Computed values

| crystal | symmetry | functional | result |
|---|---|---|---|
| Ti2Fe2Zn | Immm, no. 71 | DFT (r2SCAN) | site moments (Ti) -0.77 μB; site moments (Fe) 1.90 μB |
| CoNi2Ir3 | C2/m, no. 12 | DFT (r2SCAN) | site moments (Co) 2.12 μB; site moments (Ni) 0.82 μB |
| CsNpF6 | R-3 | DFT (r2SCAN) | site moments (Np) 1.77 μB |
| Ba2InIrO6 | Fm-3m, no. 225 | DFT (r2SCAN) | site moments (Ir) 0.82 μB; site moments (O) 0.13 μB |
| C6H12CuN4OS2 | Cc, no. 9 | r2SCAN+rVV10 | site moments (Cu) 0.65 μB |
| Y3FeO6 | Cmc21, no. 36 | r2SCAN+U | site moments (Fe) 3.73 μB |
| MnGeTe4 | P2/m, no. 10 | r2SCAN+rVV10 | site moments (Mn) 3.46 μB |
| CuNi2O4 | Fd-3m, no. 227 | r2SCAN+U | site moments (Cu) -0.70 μB; site moments (Ni) 1.20 μB; site moments (O) -0.19 μB |